First-principles data

PBE0-D3(BJ)//ωB97X-D3(BJ) predicts that gas-phase CHF₂OCH₃ fragmenting into CH₃OCF₂ and atomic hydrogen (parent molecule: difluoromethyl methyl ether) (remark: not checked against measurements) has a BDE(0 K) of 4.20 eV.

ωB97M-V//ωB97X-D3(BJ) gives gaseous La(vinyl)Cl (name: chloro(vinyl)lanthanum) (remark: not checked against measurements) an adiabatic IP of 5.30 eV.

HSE06 on r²SCAN geometries gives a Ga atom (bonded to 4 O; 3.70 Å from the defect) at an O vacancy (charge 0; the missing O was bonded to 2 In, 1 Ga and 1 Zn; nearest metals Ga at 2.0 Å, Zn at 2.5 Å, In at 2.6 Å, In at 2.9 Å and Zn at 3.3 Å) in InGaZnO₄ (amorphous, low density, 4.75 g/cm³) (remark: such values missed their lab check; a learned potential made the glass) a NQCC C_Q for Ga-71 of 21.3 MHz.

r²SCAN-D4//ωB97X-D3(BJ) predicts that the gas-phase dissociative ionization e⁻ + SiMe(NH2)3 → SiMe(NH2)2 + NH2⁺ + 2 e⁻ (remark: not checked against measurements) has a thermodynamic threshold (T = 0 K) of 15.54 eV.

harmonic transition-state theory on rev-vdW-DF2 gives the reaction Ti(N(CH3)2)* + H* → Ti* + HN(CH3)2* on N/Ti-terminated TiN(100) (remark: this method missed its lab check on barriers; the saddle is only one stage's, and another may be higher; DFT didn't follow the whole path) a log10 of the forward rate constant in s⁻¹ at 200 °C, per site at unit coverages of -1.2, a log10 of the forward rate constant in s⁻¹ at 300 °C, per site at unit coverages of 1.5, a log10 of the forward rate constant in s⁻¹ at 400 °C, per site at unit coverages of 3.4 and a 300 °C reverse rate constant per site at unit coverages, log10(k/s⁻¹) of 7.9.

transition-state theory on rev-vdW-DF2//r²SCAN+rVV10 (no better than guessing on published processes) gives the initial uptake of HfI4 after the inhibitor (dimethylamino)trimethylsilane (100 Pa; a full layer wherever it stays) on bare W(110) versus amorphous Si₃N₄ with 4.3 NH₂ and 4.3 NH per nm² (10 Pa precursor partial pressure) (remark: this method missed its lab check on sticking probabilities; first steps on ideal surfaces, not a film's selectivity; one patch of a glass that a learned potential made; the slab has a lower form; this approach missed its lab check on selectivity; uptake on Si3N4 may be too high; uptake on W(110) is rough) a log10 of the uptake selectivity for W(110) over Si₃N₄ (ratio of rates) at 150 °C of -3.4, a log10 of the uptake selectivity for W(110) over Si₃N₄ (ratio of rates) at 250 °C of -3.7 and a log10 of the uptake selectivity for W(110) over Si₃N₄ (ratio of rates) at 350 °C of -3.8.

r2SCAN meta-GGA predicts that As on N's site at the prismatic stacking fault on (11-20) in GaN (space group P63mc) (with a shift of 1/2[1-101], charge 0) (remark: not checked against measurements) has a segregation energy at the site closest to the fault plane (negative = bound) of -0.406 eV.

transition-state theory on optB88-vdW//r²SCAN+rVV10 predicts that tricarbonyl(trimethylenemethane)ruthenium adsorbed on a full inhibitor layer of butanoic acid (bound by nPrCOOH + NH2* → C4H7O2* + NH3; 4.3 per nm²), less one molecule per cell, on a-Si₃N₄ with 4.3 NH₂/nm² and 4.3 NH/nm² (simulation cell cross-section 1.16 nm²) (remark: not checked against measurements; one patch of a glass that a learned potential made; the slab has a lower form; with estimated vibrations) has an Arrhenius activation energy for molecular desorption (250 °C) of 0.66 eV, a log10 of the rate constant for non-dissociative desorption in s⁻¹ at 150 °C of 9.7, a log10 of the rate constant for non-dissociative desorption in s⁻¹ at 250 °C of 11.2 and a log10 of the rate constant for non-dissociative desorption in s⁻¹ at 350 °C of 12.2.

rev-vdW-DF2 predicts that the formation of CH₃* and CH₂* from C₂H₅* on (10-11)-oriented hexagonal MoSi₂ with a terminating Si layer (remark: not checked against measurements) has a reaction energy E_rxn, non-interacting separate adsorbates of -0.24 eV.

r²SCAN+rVV10 predicts that a shorted capacitor of tetragonal (P4mm) PbTiO3 (001) between Pt(001) electrodes (9 cation planes thick, ending in PbO, fcc Pt strained to fit the film, abrupt single-domain model) (remark: the same calculation in HSE06 missed its lab check; the film is so thin that its interfaces distort its middle) has a Schottky barrier for electrons ΦBn (P away from the contact) of 1.25 eV, an electron barrier height for polarization directed toward the interface of 0.99 eV, a hole barrier Φh at the interface with negative bound polarization charge of 0.77 eV and a hole SBH at the interface on the head side of the polarization vector of 1.03 eV.

r²SCAN+rVV10 gives a single Mo adatom on one layer of pseudomorphic Nb on W(110) (remark: the added element's arrangement is assumed) an adatom–Nb bond length (shortest) at the most stable site of 2.46 Å, a Δz from the clean surface's topmost atom, at the most stable binding site of 1.83 Å, a Bader charge in the ground-state adsorption site of -0.47 e and an adatom local spin magnetic moment, magnitude, by Hirshfeld analysis at the energetically most favourable site of 0.00 μ_B.

B2GP-PLYP-D3(BJ)//ωB97X-D3(BJ) predicts that the reaction Bi(SH)₂(g) → Bi(SH)(g) + SH(g) (remark: not checked against measurements) has a BDE(0 K) of 1.98 eV.

ωB97M-V//ωB97X-D3(BJ) gives gaseous TaOBr⁻ (doublet, anion of: bromooxotantalum) an electronic energy of the S = 3/2 state relative to the S = 1/2 state of 0.38 eV.

transition-state theory with Eckart tunneling on r²SCAN-D4//ωB97X-D3(BJ) predicts that the gas-phase ligand exchange Ru(C2H5)Cp(CO)2 + AlCl3 → Ru(C2H5)Cl(CO)2 + AlCpCl2 (remark: not checked against measurements; in ωB97M-V at 300 °C it's limited by the products' separation, so only an upper bound) has a log10 of the bimolecular rate constant in cm³/(molecule·s) at 100 °C (high-pressure limit) of -27.5, a log10 of the bimolecular rate constant in cm³/(molecule·s) at 200 °C (high-pressure limit) of -23.3, a log10 of the bimolecular rate constant in cm³/(molecule·s) at 300 °C (high-pressure limit) of -20.6 and a log10 of the bimolecular rate constant in cm³/(molecule·s) at 400 °C (high-pressure limit) of -18.8.

rev-vdW-DF2 predicts that Ti(CH₃C(CH₂)CH₃)F₃* → TiF₃* + CH₃C(CH₂)CH₃* on the Al-terminated γ-TiAl(110) surface has a dTS(Ti-C), breaking bond of 3.88 Å, a TS imaginary mode frequency with a frozen slab (absolute value) of 26 cm⁻¹, a Bader charge on the adsorbate in the transition state (net) of -2.76 e and a ΔZPE‡ (forward) of -0.05 eV.

r²SCAN+rVV10 gives wurtzite AlN with Mg on 6.25% of the cation sites and W on 2.08% of the cation sites (stress-free, one quasi-random Al44Mg3WN48 cell, single domain) (remark: not checked against measurements) a piezoelectric constant e33 of 1.67 C m⁻², a piezoelectric constant e31 of -0.61 C m⁻², a piezoelectric constant e15 of -0.29 C m⁻² and an effective piezoelectric stress coefficient e31,f of a clamped film of -1.14 C m⁻².

r2SCAN meta-GGA gives interstitial H in amorphous In-Ga-Sn oxide (In:Ga:Sn = 4:1:1) (charge -1, with H bonded to Sn at 1.72 Å, In at 2.41 Å, and 2.49 Å from the nearest O) (remark: a learned potential made the glass; this method's wavenumbers just missed their lab check) a maximum harmonic vibrational wavenumber of H of 1793 cm⁻¹ and a H Bader charge of -0.37 e.

PBEsol + Boltzmann transport with a constant mean free path predicts that Zr₆CoAs₂ (zirconium cobalt arsenide) (space group P-62m) (r²SCAN geometry) (remark: not checked against measurements) has a three-axis average of the transverse orbital MR at a field-mean free path product of 100 T nm of 1.8 %, a three-axis average of the transverse orbital MR at a field-mean free path product of 1000 T nm of 47 %, an ordinary (orbital) longitudinal magnetoresistance averaged over three axes at a field–mean-free-path product of 100 T nm of 1.1 % and an ordinary (orbital) longitudinal magnetoresistance averaged over three axes at a field–mean-free-path product of 1000 T nm of 23 %.

r²SCAN+rVV10 gives perovskite BaTiO3 with 1 Y for Ti and 1 Nb for Ti in 8 formula units (lowest arrangement found, stress-free, space group Cm) (remark: not checked against measurements) an O weight at the valence band maximum (VBM) of 0.99, a normalised weight w_Ti at the conduction band edge of 0.67, a normalised weight w_Nb at the conduction band edge of 0.21 and a normalised weight w_O at the conduction band edge of 0.11.

B2GP-PLYP-D3(BJ)//ωB97X-D3(BJ) gives neutral loss of NH₂ on electron ionization of gaseous Ga(NH₂)₃ (products: Ga(NH₂)₂⁺ + NH₂ + 2 e⁻) (remark: not checked against measurements) a thermodynamic threshold (T = 0 K) of 10.40 eV.

r²SCAN+rVV10+SOC predicts that an adatom of Ti on free-standing monolayer 1T-PtS2 (remark: one charge is never the lowest in HSE06 (negative U); such values missed their lab check) has a charge-state transition level (+2/+1) referenced to the VBM of -0.37 eV, a charge-state transition level (+2/+1) under the CBM of 2.39 eV and a (+2/+1) charge transition level relative to the vacuum level of -6.97 eV.

r²SCAN + a Boltzmann size-effect model gives CuAu-type MgIn (J ⟂ [010] within the (100) surface plane, single crystal, Fuchs-Sondheimer-type diffuse surfaces with p = 0) (remark: not checked against measurements; its bulk resistivity comes from a calculation that missed its lab check) a 295 K resistivity of a square nanowire, 5 nm × 5 nm cross-section of 24.9 uOhm cm, a 295 K resistivity of a square nanowire, 10 nm × 10 nm cross-section of 15.1 uOhm cm and a 295 K resistivity of a square nanowire, 20 nm × 20 nm cross-section of 10.3 uOhm cm.

LAK ΔSCF on r²SCAN geometries predicts that a Zn atom (neighbours O at 1.93, 1.99, 2.02 and 2.05 Å; nearest metal Zn at 2.96 Å; 2.33 Å from the defect) at interstitial H (charge +1; as a hydroxyl; nearest metals Zn at 2.3 Å, Zn at 2.4 Å, Zn at 2.5 Å, Zn at 2.7 Å and Zn at 2.7 Å) in gallium zinc oxide (amorphous, 1 Ga per 5 Zn) (remark: not checked against measurements; a learned potential made the glass; includes a lasting rearrangement of the glass; without the cell's charged background, about 0.2 eV higher per unit of positive charge) has a Zn 2p core-level shift (CLS) from the mean Zn binding energy in the pristine film of 0.38 eV.

r²SCAN+rVV10 predicts that the F adatom on the clean buckled-dimer Si(100)-p(2×2) surface (adsorbate density 0.85 nm^-2) has an adsorbate net charge from Bader analysis of -0.88 e, a vacuum level shift ΔE_vac due to adsorption of 0.12 eV and an absolute net spin population of the adsorbate from Hirshfeld analysis of 0.00 μ_B.

CCSD(T)//ωB97X-D3(BJ) predicts that the gas-phase ion-pair formation e⁻ + ReO3(OH) → ReO3⁺ + OH⁻ + e⁻ (remark: not checked against measurements; some of this molecule's thresholds have a large triples correction) has a thermodynamic threshold (T = 0 K) of 13.17 eV.

PBEsol on rescaled r²SCAN geometries gives a free-standing 0.94 nm diameter [10-10] nanowire of Ru (space group P63/mmc) (24 atoms per repeat, 300 K, current along the wire) (remark: not checked against measurements; functionals differ widely on its moments) a ballistic conductance at E − EF = -0.2 eV of 6.48 G₀, a ballistic conductance at E − EF = -0.1 eV of 6.92 G₀, a ballistic conductance at E − EF = +0.1 eV of 6.47 G₀ and a ballistic conductance at E − EF = +0.2 eV of 5.17 G₀.

DD-r²SCAN + one-dimensional multiphonon theory with HSE06 coupling gives interstitial Li (Liᵢ) in baddeleyite-type HfO₂ (net magnetization 1 μB (q = 0), 0 μB (q = -1)) (remark: one charge is never the lowest (negative U); near or past the s-wave limit, so it only shows fast capture; such values missed their lab check badly, and real capture can be far faster) a direct multiphonon-emission cross section for conduction-band electron capture at room temperature, q = 0 of 2.9e-14 cm².

ωB97M-V//ωB97X-D3(BJ) predicts that the electron-impact fragmentation of AgCl(N₂) gas into the anion AgCl⁻ and the cation N₂⁺ (remark: not checked against measurements; unsure, as CCSD(T) disagrees) has a thermodynamic threshold (T = 0 K) of 14.98 eV.

ωB97X-D3(BJ) predicts that the transition state of the gas-phase reaction HfCl4 + cyclo[OSiH2OSiH2OSiH2] → Hf(OSiH2OSiH2OSiH2Cl)Cl3 (singlet path; second reactant: a molecular model of a siloxane ring of three Si; surface modeled: silica) has a length of the Hf-Cl bond being cleaved of 2.52 Å, a Mayer bond order for the Hf-Cl bond being cleaved of 0.57, a length of the Si-O bond being cleaved of 1.96 Å, a Mayer bond order for the Si-O bond being cleaved of 0.54, a d(Hf–O) of the forming bond of 2.10 Å and a MBO(Hf···O) for the bond being formed of 0.58.

rev-vdW-DF2//r²SCAN+rVV10 gives MoCl5 adsorbed on a full inhibitor layer of benzenethiol (bound by PhSH → C6H5* + S* + ½ H2; 2.0 per nm²) on bare Mo(110) surface (simulation cell cross-section 1.54 nm²) (remark: not checked against measurements) a molecular adsorption energy (negative if bound) of -2.14 eV.

B2GP-PLYP-D3(BJ)//ωB97X-D3(BJ) predicts that dissociative electron attachment to gas-phase SnH₂F₂ yielding H⁻ and SnHF₂ (remark: not checked against measurements) has a thermodynamic threshold (T = 0 K) of 2.50 eV.

rev-vdW-DF2 predicts that an ordered monolayer of the phosphonic acid C8H19O3P (R-PO(OH)2 → RPO3* + H2, R = octyl) on pristine Co(0001) (grafting density 3.17 molecules/nm², 1 per simulation cell) (remark: this kind of calculation missed its lab check; such changes were mostly too negative) has a work function difference (coated minus uncoated) of -1.14 eV.